Computed values

MgZnO$_{2}$ (Pmc2₁) with Sn replacing 3.12% of the Mg atoms, a dopant density of 6.6×10²⁰ cm⁻³, long-range-ordered alloy, regularly spaced neutral dopants, constrained to the pristine r2SCAN cell, no SO coupling by r²SCAN (remark: not checked against measurements) -> doping shift ΔE$_{v}$ of the lowest-energy component of the split VB edge -0.255 eV, spectral weight of the lowest sublevel of the split valence band edge 7 %, doping-induced shift of the second-lowest VBM-derived level -0.012 eV, spectral weight in the next-to-lowest level arising from valence band edge splitting 64 %, ΔE$_{VB}$ of the third-lowest split valence band edge level on doping 0.118 eV, spectral weight of the third-lowest level into which the valence band edge splits 20 %
cubic SrTiO$_{3}$ (Pm-3m) containing 1.0×10²¹ cm⁻³ substitutional F on O sites (2.08% site fraction), neutral dopants arranged periodically, fixed undoped r2SCAN cell, without spin-orbit interaction by HSE06 on r2SCAN geometries (remark: not checked against measurements; forms that distort the whole host were lower) -> doping shift ΔE$_{v}$ of the lowest-energy component of the split VB edge -0.238 eV, spectral weight of the lowest sublevel of the split valence band edge 16 %, doping-induced shift of the second-lowest VBM-derived level -0.056 eV, spectral weight in the next-to-lowest level arising from valence band edge splitting 49 %, ΔE$_{VB}$ of the third-lowest split valence band edge level on doping 0.006 eV, spectral weight of the third-lowest level into which the valence band edge splits 33 %